Simulation summary

anisotropic Eliashberg theory in r²SCAN run on PSe2 [P-3m1], spin-orbit: if heavy finished: superconducting transition temperature from anisotropic Eliashberg theory in r2SCAN, including any correction for spin-orbit coupling = 3.1 K
DFT-r2SCAN run on Sr3La2Bi2Sc2O7 [I4/mmm] finished: bulk modulus B = 76 GPa
r²SCAN0 run on Ba2Hg(BO3)2 [Pbca] finished: calculated band gap = 5.38 eV
DFT-r2SCAN run on FrNb3O8 [R-3c], temperature: 300 finished: lattice thermal conductivity along [001] at 300 K obtained by solving the BTE with r2SCAN force constants = 1.96 W/m·K
DFT-r2SCAN run on ordered Hf0.25Ti0.75IrSn [P-43m] finished: heat of formation = -0.69 eV atom⁻¹
DFT-r2SCAN run on orthorhombic CaMnO3 finished: mass density = 4.64 g cm⁻³, E_compound − E_competing phases = 5 meV per atom, cohesive energy Ec = 5.39 eV atom⁻¹
DFT-r2SCAN run on AcB4 [P4/mbm] finished: G = 151 GPa, tensile modulus = 346 GPa
DFT-r2SCAN run on ordered HfGe0.5Si0.5Te [Pccm] finished: bulk modulus B = 41 GPa
DFT-r2SCAN run on B2O3 [Imm2], temperature: 300 finished: largest eigenvalue of κ_lat (r2SCAN, phonon BTE, T = 300 K) = 198.72 W/m·K, directionally averaged lattice thermal conductivity κl at 300 K for a monoisotopic composition (Peierls–Boltzmann equation, r2SCAN) = 145.82 W/m·K, r2SCAN BTE 4ph share of heat-carrying phonon scattering at T = 300 K = 1.2 %, thermal-conductivity-weighted median phonon mean free path at 300 K from r2SCAN BTE calculations = 100.7 nm, r2SCAN phonon thermal conductivity in the a direction at 300 K from Boltzmann transport theory = 198.72 W/m·K, b-axis lattice thermal conductivity at 300 K from the Boltzmann transport equation with r2SCAN = 121.83 W/m·K; vs experiment: B2O3 (amorphous): thermal conductivity = 0.58 W/(m K) (300 K)
HSE06 with independent particles run on Mg2Pd3O8 [C2/m], wavelength: 193 finished: HSE06 absorption coefficient at 193 nm = 130.26 per μm, ε∞ (HSE06-IPA) = 5.97, constringence from HSE06 hybrid-functional bands = 9.7
rev-vdW-DF2 run on Na2PdTeS [Cm] finished: magnetic moment = 0.00 μ_B/atom
r²SCAN+rVV10 run on MgBe4TeSe4 [I-4] finished: heat of formation = -0.91 eV atom⁻¹